CdSnP2 (I-42d): calculated and measured properties

Lattice thermal conductivity at 300 K. Calculations give 17.62 W/(m K) with Boltzmann equation in PET-MAD, on a structure that the potential relaxed and DFT didn't, by the Boltzmann equation in a learned potential. Measurements give 14 W/(m K) (thermal conductivity, chalcopyrite, 300 K).